{"compound": "Li3VSe4 (lithium vanadium selenide)", "space_group": "No. 215", "method": "LDA", "mean electron mass [m_e]": 1.88}
{"compound": "Pt2P3N", "space_group": "No. 4", "method": "HSE06", "mean electron mass [m_e]": 0.44}